Compound	Space group	Case	Method	Result
Hg1 Te5 Zn4	R3m, no. 160	-	r2SCAN	lowest optical phonon at the zone centre (negative if imaginary) 20.98 cm⁻¹
Cu1 Ga1 Mg1	P-62m, no. 189	-	PBEsol	lowest optical phonon at the zone centre (negative if imaginary) 90.23 cm⁻¹; resistivity from phonons at 300 K (in the basal plane) 12.85 μΩ cm; resistivity from phonons at 300 K (along c) 8.400 μΩ cm; electron-phonon coupling constant λ 0.462; electrons' mean free path at 300 K 10.08 nm
Cd1 Pb5 S6	P-3m1, no. 164	-	SevenNet-l3i5 (machine-learned potential)	lowest optical phonon at the zone centre (negative if imaginary) 24.16 cm⁻¹
Lu1 O2 Rb1	P63/mmc, no. 194	-	PBEsol	lowest optical phonon at the zone centre (negative if imaginary) 40.11 cm⁻¹; mean electronic relative permittivity 3.910; long-wavelength refractive index (mean over directions) 1.977; birefringence (extraordinary less ordinary index) -0.102
Ga1 K1 Si1	P-6m2, no. 187	-	PET-MAD-S 1.6 (machine-learned potential)	lowest optical phonon at the zone centre (negative if imaginary) 107.6 cm⁻¹; mean lattice thermal conductivity at 300 K 9.220 W/(m K); lattice thermal conductivity across the c axis at 300 K 12.31 W/(m K); lattice thermal conductivity along the c axis at 300 K 3.033 W/(m K); mean lattice thermal conductivity at 300 K with a single isotope of each element 9.770 W/(m K)
SrZnO2	R-3m	at 6 GPa	PBEsol	lowest optical phonon at the zone centre (negative if imaginary) 116.0 cm⁻¹
As1 Cd1 Ge1 Sb1	Cc, no. 9	+2% biaxial strain parallel to (100)	GAM	lowest optical phonon at the zone centre (negative if imaginary) 43.29 cm⁻¹
D03 Fe3Ge	-	-	r2SCAN	lowest optical phonon at the zone centre (negative if imaginary) 197.8 cm⁻¹
Al1 Co1 Si1	P21/m, no. 11	at p = 6 GPa	MACE-MPA-0 (machine-learned potential)	lowest optical phonon at the zone centre (negative if imaginary) 174.1 cm⁻¹
Ge7 Si4 Sn1	P1, no. 1	-	r2SCAN	lowest optical phonon at the zone centre (negative if imaginary) 68.07 cm⁻¹
O8 Pt1 S1 Se1	Cm, no. 8	-0.8% biaxial strain parallel to (010)	r²SCAN+D3(BJ)	lowest optical phonon at the zone centre (negative if imaginary) 69.45 cm⁻¹
Ag1 Ga1 Hg2 Se4	I-42m, no. 121	-	PET-OMAD-S (machine-learned potential)	lowest optical phonon at the zone centre (negative if imaginary) 23.36 cm⁻¹